At the DFT (r2SCAN) level, Y4AuTeS2 [P2/m] shows a cell volume per atom of 24.3 A^3/atom.